When Y2(CO3)2(SO4) (Fdd2) (wavelength: 1064) is calculated with at 1064 nm, r²SCAN carried to HSE06's gap by Miller's rule, the highest phase-matchable effective SHG coefficient at 1064 nm is 2.39 pm/V, the NLO FOM d²/n³ (phase-matched, 1064 nm) is 1.23 pm²/V², the powder SHG coefficient at 1064 nm is 2.04 pm/V and the largest nonlinear optical coefficient d at 1064 nm with all waves polarised in the same direction is 3.12 pm/V.
We ran at 1064 nm, r²SCAN carried to HSE06's gap by Miller's rule on Ca6La6O3(BO3)8 (P-62m) (wavelength: 1064) and found that its highest phase-matchable effective SHG coefficient at 1064 nm is 1.77 pm/V, its NLO FOM d²/n³ (phase-matched, 1064 nm) is 0.53 pm²/V², its powder SHG coefficient at 1064 nm is 1.54 pm/V and its largest nonlinear optical coefficient d at 1064 nm with all waves polarised in the same direction is 2.24 pm/V.